Compound; Symmetry; System; Functional; Lattice thermal cond. κ_latt ∥ c (T = 300 K, HSE06, Boltzmann eq.) [W/(m K)]
O6Pt2Ti; C2/m, monoclinic; temperature: 300; HSE06; 5.95